Computed values

The Sc 2p3/2 core level of SSc3Se3 [I4132] was studied in HSE06, where its binding energy from the Fermi level equals 398.36 eV. The Sc 2p core level of Ge3Sc5 [P63/mcm] (reference: scandium, in space group 194) was studied in r2SCAN, where its binding energy from the Fermi level equals 398.58 eV, its binding energy shift equals 0.28 eV, its initial state part of the shift equals 0.18 eV and its screening part of the shift equals 0.09 eV. Within r2SCAN, the Se 3d core level of AsSc5Se4 [Immm] (reference: 2H-NbSe2, in space group 194) is found to have a binding energy from the Fermi level of 55.35 eV, a binding energy shift of 2.25 eV, an initial state part of the shift of 1.87 eV and a screening part of the shift of 0.38 eV. The Nb 3d core level of monoclinic NbTe2 [C2/m] (reference: niobium, in space group 229) was studied in r2SCAN, where its binding energy from the Fermi level equals 203.32 eV, its binding energy shift equals 1.02 eV, its initial state part of the shift equals 1.18 eV and its screening part of the shift equals -0.16 eV. Within r2SCAN, the Ni 2p core level of Ca7Ni4Sn13 [P4/m] (reference: NiAl, in space group 221) is found to have a binding energy from the Fermi level of 852.49 eV, a binding energy shift of -0.31 eV, an initial state part of the shift of -0.28 eV and a screening part of the shift of -0.04 eV. The C 1s core level of α-CNb2 [Pnma] (reference: graphite, in space group 194) was studied in r2SCAN, where its binding energy from the Fermi level equals 282.32 eV, its binding energy shift equals -2.08 eV, its initial state part of the shift equals -0.93 eV and its screening part of the shift equals -1.15 eV. The Co 2p core level of Heusler Co2MnSi [Fm-3m] (reference: CoTe2, in space group 164) was studied in r2SCAN, where its binding energy from the Fermi level equals 778.41 eV, its binding energy shift equals 0.35 eV, its initial state part of the shift equals 0.32 eV and its screening part of the shift equals 0.03 eV. Within r2SCAN, the V 2p core level of N2TiV [P4/mmm] (reference: vanadium, in space group 229) is found to have a binding energy from the Fermi level of 512.76 eV, a binding energy shift of 0.66 eV, an initial state part of the shift of 0.80 eV and a screening part of the shift of -0.13 eV.